DFT results

| Compound | Symmetry | Case | Method | Remark | Result |
|---|---|---|---|---|---|
| C14 TiZn2 | P63/mmc | (10-10) surface, ending in Ti2Zn over 2 Zn | r2SCAN meta-GGA | - | work function 4.09 eV |
| B2 VFe (111) | - | a half layer of V termination above Fe | r2SCAN meta-GGA | - | outer atoms move out from slab middle (V) -0.11 Å |
| brownmillerite-type Sr2In2O5 | - | interstitial hydrogen (H_i) | HSE06 hybrid DFT | - | transition level above valence band (+1/0) 2.28 eV; transition level below conduction band (+1/0) 0.03 eV |
| CoMnS2 (001) | P-4m2 | S termination above CoMn | r2SCAN+rVV10 | - | moment within spheres of topmost atoms (Co) 2.04 μB; moment within spheres of topmost atoms (Mn) 3.83 μB |
| γ-Nb5Si3 (10-11) | - | a half layer of Nb termination above Si | r2SCAN meta-GGA | - | surface energy 2.35 J/m2 |
| BaAg2MgV2O8 | P-3 | interstitial hydrogen (H_i), μi fixed by the host's decomposition phases | r2SCAN with HSE06 band edges | - | formation energy with Fermi level in mid gap 1.19 eV |
| LiFe6Ge4 | R-3m | (10-11) surface, ending in Li over FeGe and, on the other side, ending in FeGe over Ge | r2SCAN meta-GGA | - | mean surface energy 1.32 J/m²; mean tensile surface stress averaged over directions 2.1 N/m |
| NaP | P212121 | N on P's site, site 4a at 0.11 0.56 0.53 | r2SCAN with HSE06 band edges | - | unpaired electrons (charge +1) 1; unpaired electrons (charge 0) 0.00; unpaired electrons (charge -1) 1 |
| zinc-blende Si0.5Ge0.5 | - | hydrogen–arsenic complex (H_i–As_Si), long-range-ordered alloy | HSE06 hybrid DFT | As_Si–H_i can rearrange into a lower defect | binding energy (positive if they attract) (As_Si(+1) + H_i(+1) → As_Si–H_i(+2)) -0.36 eV |
| BaGeSi3O9 | P-6c2 | substitutional nitrogen impurity at the oxygen site (N_O), Wyckoff position 6k (0.41, 0.26, 0.25), at the defect's most favourable chemical potential limit | r2SCAN with HSE06 band edges | - | formation energy with Fermi level at valence band top (charge +2) 1.78 eV; formation energy with Fermi level at valence band top (charge 0) 3.18 eV; formation energy with Fermi level at valence band top (charge -1) 5.55 eV |
| CaAlTaO5 | C2/c | substitutional lanthanum impurity at the calcium site (La_Ca), at the chemical potential limit most favorable to the defect | r2SCAN with HSE06 band edges | further charges may be stable | formation energy with Fermi level in mid gap -1.41 eV |
| MgGa2Se4 | R-3m | - | r2SCAN+rVV10 | - | layer strain when freed 0.0 %; layer spacing in the crystal 12.86 Å; shortest contact between layers 3.96 Å |
| CaTi2O5 | Pbam | - | r2SCAN meta-GGA | - | energy of formation -3.41 eV/atom |
| InMoO4 | P21/c | - | r2SCAN+U | - | nearest neighbours (Mo–O) 1.84 Å; nearest neighbours (In–O) 2.10 Å |
| ScSiSe3 | R-3 | self-trapped electron | r2SCAN+rVV10 | no self-trapped carrier was found | trapping energy 0.00 eV |
| NdRh3Si2 (110) | Imma | a half layer of Rh termination above Si | r2SCAN meta-GGA | - | surface energy 2.00 J/m2 |
| CaB5O8(OH)·H2O | P2_1/c | oxygen vacancy (V_O), Wyckoff site 4e at 0.39, 0.67, 0.28, growth conditions giving the lowest defect formation energy | r2SCAN+rVV10 with HSE06 band edges | further charges may be stable | formation energy with Fermi level in mid gap 3.69 eV |
| hexagonal La2O3 | P-3m1 | Ga_i diffusion, q=+3 | HSE06 hybrid DFT | The lowest form's or the saddle's largest moves, in the smaller cell and then in HSE06, add up to over 0.8 Å, so HSE06's value is less sure | migration barrier (within the (0 0 1) plane) 0.98 eV |
| wurtzite InSb | P6_3mc | substitutional zirconium impurity at the indium site (Zr_In) | r2SCAN+rVV10 with HSE06 band edges | - | transition level above valence band (+1/0) 0.37 eV; transition level below conduction band (+1/0) 0.00 eV |
| Ba3Ca2Si2N6 | C2/c | nitrogen vacancy (V_N), site (0.06, 0.45, 0.37), multiplicity 8, Wyckoff letter f | HSE06 hybrid DFT | - | transition level above valence band (+3/+2) 0.37 eV; transition level below conduction band (+3/+2) 2.26 eV; transition level above valence band (+2/+1) 0.84 eV; transition level below conduction band (+2/+1) 1.80 eV; transition level above valence band (+1/0) 2.37 eV; transition level below conduction band (+1/0) 0.26 eV |
| BaAl2O(BO3)2 | R32 | oxygen vacancy (V_O), Wyckoff site 18f, x = 0.03, y = 0.57, z = 0.93, optimal growth conditions for forming this defect | r2SCAN with HSE06 band edges | - | formation energy with Fermi level in mid gap 2.11 eV |
| LaRh2P2 | P4/nmm | (101) surface, ending in P over Rh | r2SCAN meta-GGA | - | surface energy 1.03 J/m2 |
| titanite-type CaAlSiO4F | - | substitutional cerium impurity at the calcium site (Ce_Ca) | r2SCAN with HSE06 band edges | - | zero phonon line (electron capture at charge +2) 5.34 eV; relaxation energy (electron capture at charge +2) 1.05 eV; mean phonon energy (electron capture at charge +2) 82 meV; lower bound on the Huang Rhys factor (electron capture at charge +2) 12.8; classical barrier to nonradiative capture (electron capture at charge +2) 4.37 eV; emission peak if radiative (electron capture at charge +2) 4.29 eV |
| Ba5SiO4Br6 (12-1) | C2/c | Si termination above BaOBr2, from the bulk band edges | r2SCAN+rVV10 | - | electron affinity 0.66 eV |